DFT results

nitrogen–nickel neutral-atom pair in isolation, lowest electronic state found, relative to the separate atoms / scalar-relativistic ωB97M-V (remark: not checked against measurements) / energy relative to the separated atoms at R = 0.4 Å 788.4 eV / energy relative to the separated atoms at R = 0.45 Å 557.6 eV / energy relative to the separated atoms at R = 0.5 Å 391.0 eV / energy relative to the separated atoms at R = 0.6 Å 198.3 eV / energy relative to the separated atoms at R = 0.7 Å 105.9 eV / energy relative to the separated atoms at R = 0.8 Å 59.09 eV
calcium–xenon neutral-atom pair in isolation, lowest electronic state found, relative to the separate atoms / scalar-relativistic PBE0 (remark: not checked against measurements) / energy relative to the separated atoms at R = 0.25 Å 10993.4 eV / energy relative to the separated atoms at R = 0.3 Å 7129.3 eV / energy relative to the separated atoms at R = 0.35 Å 4815.8 eV / energy relative to the separated atoms at R = 0.4 Å 3390.8 eV / energy relative to the separated atoms at R = 0.45 Å 2474.2 eV / energy relative to the separated atoms at R = 0.5 Å 1851.3 eV
tellurium–tantalum neutral-atom pair in isolation, lowest electronic state found, relative to the separate atoms / scalar-relativistic LDA (remark: not checked against measurements; lacks spin-orbit coupling, which matters here) / energy relative to the separated atoms at R = 1.1 Å 187.1 eV / energy relative to the separated atoms at R = 1.2 Å 122.7 eV / energy relative to the separated atoms at R = 1.3 Å 80.40 eV / energy relative to the separated atoms at R = 1.4 Å 53.06 eV / energy relative to the separated atoms at R = 1.5 Å 33.91 eV / energy relative to the separated atoms at R = 1.6 Å 20.88 eV
neon–scandium neutral-atom pair in isolation, lowest electronic state found, relative to the separate atoms / scalar-relativistic r²SCAN (remark: not checked against measurements) / energy relative to the separated atoms at R = 0.9 Å 69.76 eV / energy relative to the separated atoms at R = 1 Å 47.41 eV / energy relative to the separated atoms at R = 1.1 Å 31.96 eV / energy relative to the separated atoms at R = 1.2 Å 21.08 eV / energy relative to the separated atoms at R = 1.3 Å 13.64 eV / energy relative to the separated atoms at R = 1.4 Å 8.707 eV